Crystal  Symmetry  System  Theory  Result
Co2Ni3Al2(100) surface  C2/m  3.7 Å thick film  AM05  net magnetization 0.5 μB per atom
Al4PN3  Pm-3m  -  vdW-DF3-opt2  CBM effective mass 0.25 m_e